Formula & Space group & Functional & Remark & Formation energy per atom [eV/atom] \\
\hline
SrNi$_{2}$F$_{6}$ & P$\bar{3}$1m, trigonal & PBEsol & - & -2.4 \\
ordered Sn$_{0.625}$Si$_{0.375}$ & P$\bar{4}$3m, cubic & HSE06 & doubtful: it includes the strain energy of another functional's geometry & 0.1 \\
LaIrGa$_{5}$ & P4/mmm, tetragonal & HSE06 & - & -0.6 \\
CuAgGe$_{2}$N$_{2}$O$_{2}$ & Pm, monoclinic & PBEsol & - & -0.5 \\
MgLaCo$_{2}$P$_{2}$ & P$\bar{3}$m1, trigonal & LDA & - & -0.9 \\
Co$_{3}$Ag$_{2}$Ni$_{3}$ & P3m1, trigonal & HSE06 & - & 0.1 \\
In$_{2}$AsBi & I$\bar{4}$2d, tetragonal & r2SCAN+SOC & doubtful: it includes the strain energy of another functional's geometry & -0.2 \\
VTa$_{2}$W$_{3}$ & P4/mmm, tetragonal & HSE06 & doubtful: it includes the strain energy of another functional's geometry & -0.1 \\
ScCuSe$_{2}$ & C2/m, monoclinic & PET-OMat-S+D3(BJ) (machine-learned potential) & - & -1.1 \\
InGa$_{4}$AsP$_{4}$ & R3m, rhombohedral & HSE06 & - & -0.4 \\
CaLaCoCu & Amm2, orthorhombic & r2SCAN & - & 0.1 \\
HfRhCuSn & F-43m & HSE06 & - & -0.7 \\
CaAlF6 & Fm-3m & TPSS & - & -3.2 \\
TiZrGe$_{2}$As$_{2}$ & P4mm, tetragonal & PBEsol & - & -0.7 \\
InAl2PAs2 & Immm & AM05 & - & -0.2 \\
RbErTe$_{2}$ & R$\bar{3}$m, rhombohedral & MACE-MPA-0 (machine-learned potential) & - & -1.4 \\